HSE gives Pb substituting for Al in Ni2CuAl in I4/mmm (1 in 8) a density of states within about 0.4 eV of the Fermi level of 0.246 states/eV per atom.
HSE gives the In3Ga2PAs4(010) surface in Cm (thickness t = 4.2 Å) a calculated smallest direct gap of 2.426 eV.
r²SCAN gives the TiSn2(010) surface in Fddd (thickness t = 7.3 Å) a mean distance to the nearest neighbour of 2.799 Å, a distance between the film's outermost nuclei of 6.094 Å and a shortest distance between two atoms of 2.693 Å.
GGA-PBEsol predicts that K substituting for Cs in Cs2TcF6 in P-3m1 (16.7% K) has a density of states within about 0.4 eV of the Fermi level of 0.932 states/eV per atom.
GGA-PBEsol gives Re substituting for Si in Bi2Si3O9 in P63/m (substituted fraction x = 1/6) (remark: doubtful: two programs disagree under PBEsol) a substitution energy of 6.91 eV.
SevenNet-0 (machine-learned potential) gives SrLaF5 in C2/c a volume of 15.6 Å³ per atom.
vdW-DF2 gives Sc2SiSe in R-3m a density of states within about 0.2 eV of the Fermi level of 0.207 states/eV per atom and a mean Fermi velocity of 5.039 10⁵ m/s.
HSE predicts that Mg3FeAl9Si5 in P31m has a density of states within about 0.4 eV of the Fermi level of 0.178 states/eV per atom.